Computed values

Calculations on CdZn$_{5}$Te$_{6}$ (space group P3m1) with HSE yield a calculated band gap of 1.88 eV.
Calculations on HfVSi (space group P4/nmm) with SevenNet-0 (machine-learned potential) yield an isotropic shear modulus μ (Hill approximation) of 36.28 GPa, an E$_{VRH}$ of 101.3 GPa, an elastic modulus C$_{11}$ of 165.6 GPa, an elastic modulus C$_{12}$ of 155.8 GPa, an elastic modulus C$_{13}$ of 146.8 GPa and an elastic modulus C$_{33}$ of 272.1 GPa.
Calculations on Al$_{6}$NAs$_{5}$ (space group R3) with GFN1-xTB (tight binding) yield an isotropic shear modulus μ (Hill approximation) of 27.93 GPa, an E$_{VRH}$ of 71.34 GPa, an elastic modulus C$_{11}$ of 103.2 GPa, an elastic modulus C$_{12}$ of 46.34 GPa, an elastic modulus C$_{13}$ of 20.91 GPa and an elastic modulus C$_{33}$ of 100.2 GPa.
Calculations on GeTiO3 (space group P4mm) with OFR2 (remark: doubtful) yield an effective mass of electrons of 1.23 mₑ.
With SCAN, we obtain for BaCrPO$_{6}$ (space group P312) a net spin moment of 0.11 μ_B/atom.
Calculations on KIBr$_{6}$ (space group P$\bar{1}$) with GGA-PBEsol yield an effective mass of electrons of 0.75 mₑ.
Calculations on Sr$_{3}$PbCu$_{2}$O$_{6}$ (space group P$\bar{1}$) (ordered, space group P$\bar{1}$, 44% unlike pairs) with SevenNet-l3i5 (machine-learned potential) yield a transverse wave speed c$_{T}$ in a polycrystalline solid of 2.633 km s⁻¹ and a Debye temperature derived from elastic moduli of 354.7 K.
Calculations on SnMoTe$_{4}$ (space group Cm) with r2SCAN+rVV10 yield a formation energy of -0.05 eV per atom.